{"compound": "In2SeS", "space_group": "Cm", "system": "sheet, 1 layer", "method": "r2SCAN+D3(BJ)-ATM", "remark": "doubtful", "valence band maximum below the vacuum level [eV]": 6.5}
{"compound": "O4SnTi(100) surface", "space_group": "I-4m2", "system": "film thickness 5.7 Å", "method": "LDA", "valence band maximum below the vacuum level [eV]": 6.7}
{"compound": "Li3PS4(100) surface", "space_group": "I-42m", "system": "film thickness 13.9 Å", "method": "GGA-PBEsol", "valence band maximum below the vacuum level [eV]": 5.7}
{"compound": "LiAg2Br3", "space_group": "Cmmm", "system": "(010) surface, 8.4 Å film", "method": "HSE", "valence band maximum below the vacuum level [eV]": 5.8}
{"compound": "CdZnSe2", "space_group": "P3m1", "system": "(11-20) surface, 4.2 Å film", "method": "GGA-PBEsol", "valence band maximum below the vacuum level [eV]": 6.0}
{"compound": "wurtzite CdSe", "space_group": "P63mc", "system": "(10-10) surface, 14.9 Å film", "method": "PBEsol+D3(BJ)", "valence band maximum below the vacuum level [eV]": 5.7, "experiment": "CdSe (wurtzite, P63mc): ionisation energy = 6.62 eV (photothreshold)"}
{"compound": "Ga2NP(11-20) surface", "space_group": "P3m1", "system": "film thickness 7.1 Å", "method": "GGA-PBE", "valence band maximum below the vacuum level [eV]": 5.4}
{"compound": "LaO3Y(11-20) surface", "space_group": "P3m1", "system": "film thickness 7.6 Å", "method": "LDA", "valence band maximum below the vacuum level [eV]": 4.5}